DFT results

formula & symmetry & theory & result \\
\hline
FePd$_3$Ni$_4$ & I4/mmm & rVV10 & density of states within about 0.2 eV of the Fermi level 1.019 states/eV per atom; spin polarisation near the Fermi level -63.17 %; largest spin moment on one atom 3.045 μB; magnetocrystalline anisotropy (positive for an easy axis) -0.038 meV/atom; magnetocrystalline anisotropy per volume (positive for an easy axis) -0.464 MJ/m³; orbital moment of the most magnetic element 0.067 μB \\
Co3Ag6Sn2Bi & P3m1 & r2SCAN+rVV10 & energy of formation 0.3 eV per atom \\